DFT results

compound  space group  system  method  remark  result  experiment
ZrTiGe2O8  Immm, #71  -  GGA-PBEsol  -  shear modulus (VRH average) 112.3 GPa; Hill-averaged Young's modulus 287.9 GPa; E_mix (ref. TiGeO4 and ZrGeO4, both Cmmm) 5.720 meV atom⁻¹  -
R8 Ge(10-10) slab  -  6.5 Å film, hydrogen-capped  GGA-PBE  -  E_surf with the bulk solid and H2 molecules as reference states 0.340 J m-2  -
PdNi3  Pmmn  (100) surface, 4.1 Å film  GGA-PBEsol  -  total magnetic moment per atom 0.60 Bohr magnetons per atom  -
zirconium titanium nitride Zr2TiN3  P-3m1, #164  -  GGA-PBEsol  -  a 3.149 Å; lattice constant c 7.680 Å  -
bismuth telluride Bi2Te3  -  neutral Te vacancy (3-fold site) in a sheet, 35-atom cell  GGA-PBE  -  vertical height h between the lowest and highest atoms 7.535 Å; avg. 1NN radial relaxation around the defect (+ outward, − inward) -0.082 Å; maximum displacement of a host atom from its unrelaxed position 0.141 Å  -
ZrSeTe  P3m1, #156  2D sheet, 3 layers  PBE+D3(BJ)  doubtful  work function 5.00 eV  -
Ge3SSeTe  P3m1, #156  Al replacing Ge (next to 3 S and 3 Se), 1 in 12  LAK  doubtful: it includes the strain energy of another functional's geometry  substitutional energy -0.37 eV  -
zinc-blende GaAs(110) slab  -  4.0 Å film  MS2  -  electron affinity χ 3.69 eV  electron affinity = 4.07 eV (single crystal, (110) face, photoelectric threshold minus gap)
tungsten molybdenum chromium nitride W2MoCrN4  Cm, #8  (010) surface, 7.1 Å film  GGA-PBE  doubtful  work function 4.16 eV  -
ZrGeO4(010) slab  Cmmm, #65  13.4 Å film  GGA-PBE  -  E_vac − E_VBM 7.25 eV  -
Ge3N4  I-43d, #220  Bi replacing Ge, 1 in 12  RPBE  doubtful: the moment doesn't fit the electron count, so bands are partly filled on this k-mesh  total spin magnetic moment of the cell 0.778 μ_B; largest atomic spin magnetic moment 0.170 μ_B  -
V2N3  P-3m1  (10-10) surface, 4.8 Å film  r²SCAN  -  work function 3.89 eV  -
Ca2FeO3Cl  P4/nmm, #129  2D sheet, 1 layer  r2SCAN+rVV10  -  work function 4.48 eV  -
Li  Im-3m, #229  -  PBE+D3(BJ)  -  density of electronic states g(E) within roughly 0.2 eV on either side of the Fermi level 0.455 states/eV per atom; avg. Fermi velocity vF 8.669 10⁵ m/s  -
ordered HgSe0.5Te0.5  R3m, #160  -  LAK  -  calculated widest DOS gap near the Fermi level EF 0.225 eV; calculated HOMO-LUMO gap 0.000 eV  -
Nb2W2Se5Te3  P3m1  Sb substituting for Te (site 1 of 3), 1 in 9  PBE+D3(BJ)  doubtful  density of electronic states g(E) within roughly 0.4 eV on either side of the Fermi level 0.548 states/eV per atom  -